Calculated properties

LAK on r2SCAN+rVV10 geometries run on antimony-doped 2H-WS₂ (P63/mmc) at a doping level of 7.7×10²⁰ atoms/cm³ (2.08% S-site substitution), bulk layered material, ordered neutral dopants, lattice constants fixed at pristine r2SCAN+rVV10 values, SOC neglected (remark: not checked against measurements) finished: zone-folding-corrected Fermi velocity ratio vF(doped)/vF(undoped band) = 0.87, unfolded spectral weight at the Fermi wave vector kF = 78 %, Sb character of the band at the Fermi surface = 7.2 %, pre-doping band weight on the replaced atom at EF = 0.7 %
DD-r2SCAN run on zincblende SiGe (F4̄3m, cubic), Ir dopant on a Si site (Ir_Si), alloy with ordered site occupancy, spin-only moment 0 μ_B at charge state +1, 1 μ_B at charge state 0 finished: E(0/+) - E_VBM = 0.51 eV, E_CBM - E(0/+) = 0.59 eV
r2SCAN meta-GGA run on amorphous gallium-zinc oxide (1:1 Ga:Zn), Zn atom (bonded to 4 O; 3.78 Å from the defect) at an O vacancy (charge +2; the missing O was bonded to 3 Ga; nearest metals Ga at 1.8 Å, Ga at 2.2 Å, Ga at 2.5 Å, Zn at 2.9 Å and Zn at 3.8 Å) (remark: such values missed their lab check; a learned potential made the glass; includes a lasting rearrangement of the glass) finished: nuclear quadrupole coupling constant C_Q of ⁶⁷Zn = 20.1 MHz, EFG asymmetry parameter η = 0.69
LAK on r2SCAN geometries run on amorphous phase of In-Ga-Zn-O with 2:1:2 cation stoichiometry, H atom (neighbours Ga at 1.60 Å (which has 3 O), In at 2.16 Å (4 O); nearest O at 2.75 and 2.78 Å) at an O vacancy holding one H (charge +1; as H on metal; the missing O was bonded to 1 In, 1 Ga and 1 Zn; nearest metals Ga at 1.7 Å, In at 2.3 Å, Zn at 2.4 Å, In at 3.3 Å and Zn at 3.3 Å) (remark: such values missed their lab check, which had only other elements; a learned potential made the glass) finished: ²H quadrupole coupling constant C_Q = 0.077 MHz, EFG asymmetry parameter η = 0.12
r2SCAN+rVV10 run on anatase TiO2 with 1 Zn for Ti and 1 W for Ti in 16 formula units, lowest arrangement found, stress-free, space group Pmm2 (remark: not checked against measurements) finished: mean bond distance around Ti = 1.943 Å, CN_eff(Ti) = 5.9, mean bond distance around Zn = 2.040 Å, CN_eff(Zn) = 5.7, mean bond distance around W = 1.905 Å, CN_eff(W) = 5.9
r2SCAN + defect scattering theory run on AuAl2 (Fm-3m), interstitial O next to a vacancy of Al (remark: not checked against measurements; a host atom left its site as it relaxed; spin-orbit coupling would change it; only metastable, as the same atoms are lower as a pair) finished: residual resistivity per atomic percent in the dilute limit = 18.0 μΩ cm per at.%
RPBE run on diffusion of the pair of substitutional Cu and a vacancy on Al sites in bulk Al3Sc (remark: the same calculation in r2SCAN missed its lab check) finished: migration energy = 1.01 eV
rev-vdW-DF2 run on bare CoSi2(111), ending in a Si-Co-Si trilayer, ordered monolayer of the amine C8H19N (R-NH2 → RNH2*, R = octyl), 5.47 molecules per nm², 2 per cell (remark: not checked against measurements; not every molecule is bonded to the surface) finished: grafting energy per molecule from the vapour onto the ungrafted surface (favourable when negative) = -0.90 eV, grafting energy per unit area from the vapour onto the ungrafted surface (negative = favourable) = -4.9 eV/nm²
rev-vdW-DF2 run on OH on Mo(321) in the presence of preadsorbed acac (1.8 ligands/nm²), 1.67 nm² cell, acac: acetylacetonate (remark: this method missed its lab check on clean surfaces; the layer has a lower arrangement that the search missed) finished: formation energy ΔEf with respect to gaseous H₂O and H₂ = -1.79 eV
rev-vdW-DF2 run on hydroxylated (1̄11) face of monoclinic-phase HfO₂ with singly coordinated OH at 2.3 nm⁻² and bridging OH at 2.3 nm⁻², band of the O-H stretch of hydrogen-bonded OH bonded to two Hf (one mode per cell) at the reacting site before the step O-H* + GaEt3 → O-GaEt2* + C2H6, lateral cell size 1.3 nm² (remark: such values missed their lab check in r2SCAN+rVV10) finished: harm. freq. = 2949 cm-1
r2SCAN+rVV10 on r2SCAN geometries run on Cu(100), with half a layer of Cl in fourfold hollows (c(2×2)), recoil ejection of Cu from the surface, Cu kicked along the outward surface normal, bonded to the surface by 8 Cu-Cu and 2 Cu-Cl bonds, 1.66 Å beneath the topmost atom, 1.01 nm² supercell, T = 0 K (remark: the same calculation in r2SCAN missed its lab check on differences between elements' cohesive energies) finished: single-point removal energy of neutral Cu with no geometry optimization = 4.39 eV
HSE06 on r2SCAN geometries run on amorphous indium-gallium oxide (1:1 In:Ga), O atom (neighbours Ga at 1.83 Å (which has 4 O), Ga at 1.86 Å (3 O), Ga at 2.07 Å (5 O); 3.28 Å from the defect) at an O vacancy holding one H (charge 0; as H on metal; the missing O was bonded to 2 In and 1 Ga; nearest metals Ga at 2.0 Å, In at 2.0 Å, In at 2.1 Å, In at 3.7 Å and Ga at 3.7 Å) (remark: not checked against measurements; a learned potential made the glass; it may ionize in a larger cell; this form is never the stable one in HSE06) finished: ¹⁷O isotropic hfcc = -104 MHz, oxygen-17 principal hyperfine parameter A of smallest magnitude = -92.0 MHz, principal value of A(¹⁷O) with the second-largest magnitude = -93.0 MHz, principal ¹⁷O hyperfine coupling constant of largest magnitude = -127 MHz
PBEsol on r2SCAN geometries run on bare a-InGaZnO₄ surface, one impact of a neutral 5 eV H atom, normal incidence, impact line 0.86 Å from an O atom 2.0 Å below the top and 1.02 Å from a Zn atom 2.0 Å below the top, slab at 0 K, at peak force on the projectile (remark: not checked against measurements; one trajectory, not a mean; a learned potential made the glass) finished: PE vs. resting slab + distant projectile = 4.11 eV
optB88-vdW//rev-vdW-DF2 run on the reaction HfI2* → HfI* + I* on Hf/N-terminated HfN(100) (remark: the same calculation in rev-vdW-DF2 missed its lab check; the saddle has no imaginary mode on a rigid slab) finished: forward activation barrier from the adsorbed reactant = 0.78 eV
r2SCAN meta-GGA run on cubic BN, C dopant on a B site next to H at an interstitial site (C_B–Hᵢ), charge -2, C1 but nearly Cs symmetry, local vibrational mode: the 3rd highest of 3, a bend or wag of H across its bond to C finished: fraction of the mode's kinetic energy localized on the defect's H atom = 0.80, kinetic energy fraction of the mode localized on a B neighbor at 1.58 Å from the defect C = 0.04, KE(N)/KE(mode) for N at 1.47 Å from defect C (higher ratio of 2 such atoms) = 0.03, mode kinetic energy fraction on N at 1.47 Å from the defect C atom (lower value of 2 such neighbors) = 0.03, displacement angle θ relative to ⟨111⟩ (defect H) = 8 degrees
r2SCAN ΔSCF run on monoclinic ZrO₂, La dopant on a Zr site next to H at an interstitial site (La_Zr–Hᵢ), charge 0, atom: Zr with 7 O at 2.12 to 2.20 Å and 1 H at 2.32 Å, 2.3 Å from the defect (remark: such values missed their lab check, which had only other elements) finished: ΔBE(Zr 3d) vs. defect-free bulk = 0.19 eV, initial-state Zr 3d binding-energy shift with respect to the pristine crystal = 0.19 eV, final-state contribution to the Zr 3d core-level shift relative to the perfect crystal = 0.00 eV
harmonic transition-state theory on optB88-vdW//rev-vdW-DF2 run on surface reaction SiH₂I₂* → SiHI₂* + H* over IrSi(011), Si-terminated, axes b < a < c, with a preadsorbed Ir density of 19.1 per nm², simulation cell of 1.57 nm² in the surface plane (remark: the same calculation in rev-vdW-DF2 missed its lab check on clean surfaces' barriers; the surface itself rearranges; an adsorbed state may be short-lived; the saddle has no imaginary mode on a rigid slab) finished: log10 of the backward rate constant in site⁻¹ s⁻¹ at 300 °C and unit coverages = -6.0
LAK on r2SCAN geometries run on amorphous gallium-zinc oxide (5:1 Ga:Zn), Ga atom (bonded to 4 O; 3.96 Å from the defect) at an O vacancy (charge 0; the missing O was bonded to 3 Ga; nearest metals Ga at 1.4 Å, Ga at 1.6 Å, Ga at 2.0 Å, Ga at 2.8 Å and Zn at 3.1 Å) (remark: such values missed their lab check; a learned potential made the glass) finished: ⁷¹Ga quadrupolar coupling constant C_Q = 17.4 MHz
r2SCAN+rVV10 on rescaled r2SCAN geometries run on TaN (P-62m), interstitial B, another low site, B takes a site of N and pushes that atom out, B next to 1 N, host N displaced off the lattice sites, 0.29 Å from the nearest ideal N site (remark: not checked against measurements) finished: ΔE vs. r2SCAN ground-state site (B coordinated by 1 N, off-site host N), excl. ZPE = 0.04 eV
HSE06 hybrid DFT run on 4H-SiC (P6₃mc, hexagonal), Ga dopant on a Si site next to a Mg dopant on a Si site (Ga_Si–Mg_Si), 4H polytype, charge 0, spin 3/2, on the hexagonal site of Si and the quasi-cubic site of Si, about Cs symmetry, nucleus: Si with 4 C at 1.82 to 1.89 Å, 1.82 Å from the atom with the most spin, mean of 2 alike finished: net spin within the atom's Voronoi cell = 0.006 electrons, net s-electron spin within the atom's projector augmented-wave sphere = -0.004 electrons, p-orbital spin population in the atom's PAW sphere = -0.005 electrons, atomic d spin population ρd (PAW sphere) = 0.011 electrons
r2SCAN molecular dynamics run on clean W(100) surface, one impact of a neutral 8 eV He atom, incidence ⊥ surface, two top-layer W atoms 1.29 and 1.64 Å off the incident axis, slab T = 0 K, depth from the top host atom (+ below, − above) (remark: one trajectory, not a mean) finished: shortest projectile–atom distance in the 26.4 fs snapshot = 1.79 Å, shortest projectile–atom distance in the 31 fs snapshot = 1.81 Å, shortest projectile–atom distance in the 35.5 fs snapshot = 1.46 Å, shortest projectile–atom distance in the 39.9 fs snapshot = 1.78 Å, shortest projectile–atom distance in the 43.6 fs snapshot = 2.32 Å, shortest projectile–atom distance in the 50.6 fs snapshot = 3.51 Å
r2SCAN meta-GGA run on GaN, Si dopant on a Ga site next to H at an interstitial site (Si_Ga–Hᵢ), M_tot = 1 μ_B at q = +1, M_tot = 0 μ_B at q = 0 (remark: one charge is never the lowest (negative U); the pair isn't bound at some charges; this method missed its lab check) finished: E(0/+) - E_VBM = 0.79 eV, E_CBM - E(0/+) = 1.57 eV
HSE06-D3(BJ)//r2SCAN+rVV10 run on bare wurtzite ZnO(10-10), etch step F2(g) → 2 F (each on 2 Zn) (F2 breaking its F-F bond), 1.34 nm² cell (remark: not checked against measurements; its electronic state is in doubt) finished: energy of the product state with respect to the non-interacting reactants = -2.22 eV
r2SCAN+rVV10 run on HfSiO₄ with an amorphous structure, reaction Si-O + HCl → Si-Cl + H-O of one molecule with one Si-O bond, 2 typical bonds, averaged (remark: barely checked against measurements; a learned potential made the glass; probably about 0.2 eV too low, to judge by coupled cluster on molecules; the search is unsure in glasses with a metal; many such bonds gave no path; the molecule may have easier ways to react; at some sites the attacked bond doesn't fully break; at some sites it includes the molecule's move from another atom, where it may react more easily) finished: ETS − E(lowest state of the molecule beside the bond) = 1.30 eV